tetragonal (P4mm) BaTiO3(001) sandwiched between short-circuited Pt(001) electrodes, TiO2-terminated, 17 cation planes thick, fcc Pt electrodes lattice-matched to the film, sharp monodomain model, top interface's terminal cations fully replaced by Sn, P up toward the top interface, cation planes numbered from the bottom (P-tail) interface
functional: r2SCAN+rVV10
remark: not checked against measurements
mean Bader charge per cation in cation plane 1: 2.19 e
mean Bader charge per cation in cation plane 2: 1.57 e
mean Bader charge per cation in cation plane 3: 2.28 e
mean Bader charge per cation in cation plane 4: 1.57 e
mean Bader charge per cation in cation plane 5: 2.28 e
mean Bader charge per cation in cation plane 6: 1.57 e

a shorted capacitor of polar (Pca21) Hf0.5Zr0.5O2 (111) between Ru(0001) electrodes, 6 cation planes thick, ordered alloy, hcp Ru strained to fit the film, abrupt single-domain model, polarization counted from cubic fluorite, with Sn in place of all the outermost cations at its top interface, polarized away from the top interface, planes counted from the interface that the polarization points away from
functional: r2SCAN+rVV10
remark: not checked against measurements; the film became distorted at an interface
mean Bader charge per cation in cation plane 1: 2.15 e
mean Bader charge per cation in cation plane 2: 2.67 e
mean Bader charge per cation in cation plane 3: 2.68 e
mean Bader charge per cation in cation plane 4: 2.68 e
mean Bader charge per cation in cation plane 5: 2.67 e
mean Bader charge per cation in cation plane 6: 2.54 e

orthorhombic (Pca2_1) Hf0.5Zr0.5O2(001) ferroelectric capacitor with Ti-terminated TiN(111) electrodes at zero bias, 8 cation planes thick, ordered alloy, rock-salt TiN strained to fit the film, abrupt single-domain model, polarization counted from cubic fluorite, with Ru in place of the metal of the electrode's first plane at its top interface, polarized toward the top interface, planes counted from the interface that the polarization points away from
functional: r2SCAN+rVV10
remark: not checked against measurements
mean Bader charge per cation in cation plane 1: 2.26 e
mean Bader charge per cation in cation plane 2: 2.66 e
mean Bader charge per cation in cation plane 3: 2.66 e
mean Bader charge per cation in cation plane 4: 2.67 e
mean Bader charge per cation in cation plane 5: 2.67 e
mean Bader charge per cation in cation plane 6: 2.67 e